DFT results

formula; system; theory; remark; result
elementary step AlI3* → AlI2* + I* on the Al-terminated (110) surface of Al3Ta at a preadsorbed Al coverage of 17.2 nm⁻²; periodic surface cell of 1.4 square nanometres; harmonic transition-state theory on rev-vdW-DF2; "this method missed its lab check on clean surfaces' barriers; may be too fast, as any rise to the separated fragments isn't counted"; "log10(k_f/s⁻¹) at 200 °C 12.2; log10(k_f/s⁻¹) at 300 °C 12.2; log10(k_f/s⁻¹) at 400 °C 12.2; log10 of the probability of reaction per surface impingement from the gas at 300 °C 0.0"
monoclinic Ga2O3; missing Ga atom neighboring N on the O site, Ga site: 4-fold O coordination, mean distance 1.84 Å, O site: 3-fold Ga coordination, mean distance 1.87 Å, net moment 1 μB (q = -1) and 0 μB (q = -2), metastable geometry for q = -1; HISS; "one charge is never the lowest (negative U); such barriers missed their lab check, and real ones can be far lower"; "classical barrier for electron capture at charge state -1 (configuration-coordinate diagram) 0.04 eV; Marcus barrier for electron capture in charge state -1 0.05 eV"